DFT results

Compound & Symmetry & Theory & Remark & Rms displacement at 298 K (Ca, c) [Å] & Rms displacement at 298 K (Ca, perpendicular to c) [Å] & Rms displacement at 298 K (Fe, c) [Å] & Rms displacement at 298 K (Fe, perpendicular to c) [Å] & Rms displacement at 298 K (Te, c) [Å] & Rms displacement at 298 K (Te, perpendicular to c) [Å] \\
\hline
Ca1 Fe1 O6 Te1 & P-31c & r2SCAN+U & Force constants that were fitted to randomly displaced supercells do give a clearly imaginary mode, which these waves may have missed & 0.079 & 0.092 & 0.085 & 0.065 & 0.078 & 0.061 \\